orthorhombic AgCa2Cu4Ga3 [C222], Cd atom occupying a Ga lattice site (5-fold site), 1 of 9 replaced
functional: r2SCAN+SOC
density of states within about 0.4 eV of the Fermi level: 0.415 states/eV per atom

orthorhombic BaCaCdSb2 [Cmc2_1], Ag atom occupying a Cd lattice site, 1 of 6 replaced
functional: DFT (PBEsol)
substitution energy: 0.46 eV

monoclinic Li2MgO4Ru [P2/m], neutral vacancy on the O sublattice (next to 3 Li, 1 Mg and 2 Ru), supercell of 32 atoms
functional: DFT (PBEsol)
density of states within about 0.4 eV of the Fermi level: 0.301 states/eV per atom
spin polarisation near the Fermi level: -53.17 %
net spin moment of the cell: 7.981 μB
largest spin moment on one atom: 1.250 μB

FeAlF6 [R-3]
functional: vdW-DF-C09
largest spin moment on one atom: 4.161 μB

monoclinic Mn12Ti [C2/m]
functional: HSEsol
density of states within about 0.4 eV of the Fermi level: 0.778 states/eV per atom

hexagonal Al6Sc2Y [P6/mmm], (10-10) facet, 13.4 Å thin film
functional: HSE12s
calculated band gap: 0.00 eV

L12 Cu3Pd [Pm-3m]
functional: MS1
density of states within about 0.4 eV of the Fermi level: 0.417 states/eV per atom

cubic NaO12Sr4Ta3 [Im-3m]
functional: MACE-MPA-0 (machine-learned potential)
energy of formation: -3.02 eV/atom

rhombohedral TiV7 [R-3m], neutral vanadium on the Ti site, supercell of 32 atoms
functional: hybrid DFT (HSE06)
density of states within about 0.4 eV of the Fermi level: 1.284 states/eV per atom

orthorhombic AsCs2Tl [Amm2]
functional: hybrid DFT (HSE06)
calculated smallest direct gap: 0.692 eV

monoclinic O3Sc2, Y atom occupying a Sc lattice site (site 2 of 3), 1 of 18 replaced
functional: hybrid DFT (HSE06)
remark: doubtful: it includes the strain energy of another functional's geometry
substitution energy: 0.06 eV

Mg4Rh7As6 [Im-3m], neutral As vacancy, 34-atom cell, from the pure elements
functional: MACE-MPA-0 (machine-learned potential)
defect formation energy: 2.26 eV

MgHg2S3 [Imm2], (010) surface, 18.4 Å film
functional: HISS
electron affinity: 4.76 eV

trigonal BaNb2O8Zr [P-3m1], (11-20) facet, 8.8 Å thin film
functional: DFT (r2SCAN)
mean distance to the nearest neighbour: 1.887 Å
distance between the film's outermost nuclei: 8.583 Å
shortest distance between two atoms: 1.740 Å

tetragonal BaNb4O6 [P4/mmm]
functional: DFT (LDA)
density of states within about 0.4 eV of the Fermi level: 0.275 states/eV per atom

HfNb2VN4 [P3m1], neutral Nb vacancy (site 1 of 2), 32-atom cell, from the pure elements
functional: DFT (r2SCAN)
defect formation energy: 3.16 eV